When Pt substituting for Pd (site 2 of 2) in Pd2NiAg3Sn2 [Pm] (1/8 substitution) is calculated with DFT (r2SCAN), the lattice constant a is 4.960 Å, the lattice constant b is 4.615 Å, the lattice constant c is 5.824 Å, the mean distance from the doped site to its 12 nearest neighbours is 2.873 Å and the change in volume per atom is 0.022 %. When a slab model of the (010) surface of W2Ga2Al7 (slab thickness of about 12 Å, surface indexed in the ordered cell) is calculated with DFT-PBEsol, the lattice constant a is 6.572 Å, the lattice constant b is 6.993 Å, the mean distance to the nearest neighbour is 2.607 Å and the height between the outermost atoms is 11.86 Å.